Computed values

ordered Si2.5Ge0.5P4 (space group Cc)
functional: PET-MAD-S 1.6 (machine-learned potential)
lowest ω_opt(Γ) (< 0 if imaginary): 63.90 cm^-1

iridium tungsten oxide (IrWO5) (space group Amm2)
functional: DFT-PBEsol
lowest ω_opt(Γ) (< 0 if imaginary): 74.84 cm^-1

GeSi3 (space group P-4m2), -4.5% biaxial strain in the (001) plane
functional: GFN1-xTB (tight binding)
lowest ω_opt(Γ) (< 0 if imaginary): 92.14 cm^-1

GeO3Sn (space group R32)
functional: DFT-PBE
lowest ω_opt(Γ) (< 0 if imaginary): -78.78 cm^-1

α′-Ag3In (space group Pm-3m), external pressure of 20 GPa
functional: DFT-PBEsol
lowest ω_opt(Γ) (< 0 if imaginary): 136.7 cm^-1

4H-Ge, (0001) in-plane biaxial strain of +2%, no out-of-plane cell relaxation
functional: Tersoff (force field)
lowest ω_opt(Γ) (< 0 if imaginary): 72.93 cm^-1

Mo-Co compound Mo3Co (space group Pm-3n)
functional: PET-OMat-S (machine-learned potential)
lowest ω_opt(Γ) (< 0 if imaginary): 125.1 cm^-1

D022 TaAl3 (space group I4/mmm)
functional: PW91
remark: doubtful: differences from other cells or methods may come from unequal k-meshes, smearings or other settings
lowest ω_opt(Γ) (< 0 if imaginary): 154.8 cm^-1

Co-Pt-Cu compound CoPtCu (space group I4mm)
functional: PET-OMat-S (machine-learned potential)
lowest ω_opt(Γ) (< 0 if imaginary): 132.3 cm^-1

ferroelectric LiTaO3 (space group R3c)
functional: DFT-PBEsol
lowest ω_opt(Γ) (< 0 if imaginary): 139.9 cm^-1

ordered CoGa0.5Al0.5 (space group P4/mmm)
functional: PET-OMat-S (machine-learned potential)
lowest ω_opt(Γ) (< 0 if imaginary): 183.6 cm^-1

wurtzite GaSb, strained +2.25% in shear between [1-100] and [11-20]
functional: PET-MAD-S 1.6 (machine-learned potential)
lowest ω_opt(Γ) (< 0 if imaginary): 49.81 cm^-1